DFT results

## ZrAsBr [No. 156]
PBE+D3(BJ) results
lowest ω$_{opt}$(Γ) (< 0 if imaginary): 95.27 1/cm
average electronic part of the relative permittivity: 11.93
polarization-averaged long-wavelength refractive index: 3.454

## AgCuAl3 [P3m1]
EAM (force field) results
lowest ω$_{opt}$(Γ) (< 0 if imaginary): 83.87 1/cm

## Fe$_2$CoNi [No. 44]
PET-OMat-S (machine-learned potential) results
lowest ω$_{opt}$(Γ) (< 0 if imaginary): 90.74 1/cm

## TaNbMo$_3$ [No. 160]
PET-OMat-S (machine-learned potential) results
lowest ω$_{opt}$(Γ) (< 0 if imaginary): 163.7 1/cm

## InGa$_2$Al$_2$P$_5$ [No. 160]
PET-OMat-S+D3(BJ) (machine-learned potential) results
lowest ω$_{opt}$(Γ) (< 0 if imaginary): 45.75 1/cm

## LaNO4 [I41/amd]
DFT-PBE results
lowest ω$_{opt}$(Γ) (< 0 if imaginary): 94.19 1/cm
average electronic part of the relative permittivity: 3.810
polarization-averaged long-wavelength refractive index: 1.952
birefringence Δn (n$_e$ − n$_o$): 0.202

## In$_3$Sn$_2$ [No. 12]
DFT-PBE results
lowest ω$_{opt}$(Γ) (< 0 if imaginary): 27.03 1/cm

## Al4P2AsSb [R3m]
DFT-PBE results
lowest ω$_{opt}$(Γ) (< 0 if imaginary): 51.65 1/cm

## Pb$_5$SSe$_4$ [No. 71]
SevenNet-l3i5 (machine-learned potential) results
lowest ω$_{opt}$(Γ) (< 0 if imaginary): -38.79 1/cm

## VW$_2$N$_3$ [No. 38]
PET-OMat-S (machine-learned potential) results
lowest ω$_{opt}$(Γ) (< 0 if imaginary): 109.6 1/cm

## W$_2$MoSi$_6$ [No. 21]
DFT (LDA) results
lowest ω$_{opt}$(Γ) (< 0 if imaginary): 157.5 1/cm

## K$_5$Sr$_2$Bi$_3$ [No. 139]
DFT-PBEsol results
lowest ω$_{opt}$(Γ) (< 0 if imaginary): 27.45 1/cm